r2SCAN run on Zr3GeO8 (I-42m) finished: mass density = 5.97 g/cc, energy relative to the most stable decomposition products = 2 meV atom⁻¹, cohesive energy E_c = 6.91 eV/atom